Computed values

Compound	Symmetry	Case	Functional	Remark	Work function [eV]
CaNi3Sb2(100) surface	C2/m	d_slab = 14.2 Å	HSE	-	4.2
uranium dibismuthide(100) surface	P4/nmm	d_slab = 11.0 Å	DFT-LDA	not the ground state	4.1
SrCa2MgAu4(10-10) surface	R-3m	d_slab = 7.2 Å	r²SCAN	-	2.7
RbUAuSe3(110) surface	Cmcm	d_slab = 11.9 Å	DFT-LDA	-	4.2
SrMg2PtSi(100) surface	I4mm	d_slab = 8.8 Å	r²SCAN+D3(BJ)	-	3.4
LaRhAsO	P4/nmm	(100) surface, 4.1 Å film	GGA-PBEsol	-	4.3
Mo3Cr(110) surface	P4/mmm	d_slab = 6.5 Å	vdW-DF3-opt2	-	4.9
GaAlGe(110) surface	F-43m	d_slab = 8.8 Å	mBEEF	doubtful	4.5
titanium monoboride(100) surface	Cmcm	d_slab = 8.1 Å	rMS-RPBEl	-	3.6
MoMn2Ga(110) surface	Fm-3m	d_slab = 8.2 Å	optB86b-vdW	doubtful	4.7
Sc3VRu4(110) surface	P4/mmm	d_slab = 10.9 Å	r²SCAN	-	4.0
AgInBi(100) surface	Immm	d_slab = 8.3 Å	r²SCAN+SOC	-	4.0
CoPd2Al3(110) surface	P4/mmm	d_slab = 8.2 Å	GGA-PBEsol	-	4.9
CoPt4	-	(10-11) film, about 7 Å thick ({733} on the underlying cubic axes), with Ir for the outermost Pt	HSE	doubtful	5.2
tin arsenide(100) surface	I4mm	d_slab = 9.9 Å	r²SCAN	-	4.9
NiGeP3(010) surface	Cc	d_slab = 21.1 Å	HSE	-	4.6
Nb2Cu	-	(001)-oriented slab, approximately 9 Å thick, with Zr on the outermost Nb sites	v2-sregTM	-	4.0
indium monoselenide	-	(001)-oriented slab, approximately 9 Å thick, with Pb on the outermost In sites	r²SCAN	-	3.2
SrMg2PtGa	I4mm	(100) surface, 4.4 Å film	GGA-PBEsol	-	2.9
Li2HgHF6	C2/m	(100) surface, 8.4 Å film	HSE03+SOC	-	8.1
VW2GeSi5(110) surface	I4mm	d_slab = 4.5 Å	r²SCAN+SOC	-	4.5
MgRuGa	-	(100)-oriented slab, thickness t ≈ 10 Å (ordered-cell indices), Al substitution at the outermost Ga sites	GGA-PBEsol	-	4.3
Au2GaTe3(010) surface	Cc	d_slab = 13.1 Å	TASK	-	5.0
Zr3AlN	Cmcm	(110) surface, 12.8 Å film	GGA-PBEsol	-	3.3